Computed values

Task: estimate the HSE06 result for GaB₂AlN₃As in Pm (remark: doubtful: the cell and its end members may not have kept one structure).
Answer: energy of mixing from Ga3AlN3As and B3AlN3As in the Pm structure 103.9 meV/atom